First-principles data

iPrOH adsorbed on α-cristobalite SiO2(101) with 2.4 OSiMe3 and 2.4 OH per nm², associative (non-dissociative) adsorption at 0.61 nm⁻² by RPBE-D3//r²SCAN+rVV10 (remark: not checked against measurements; one of several forms of this termination) => Ead (negative values indicate attraction to the surface) -0.69 eV
HCO* -> CH* + O* on IrSi(011) with Si termination, in the b < a < c setting by r²SCAN+rVV10//rev-vdW-DF2 (remark: the same calculation in rev-vdW-DF2 missed its lab check) => activation energy from the adsorbed reactant 1.46 eV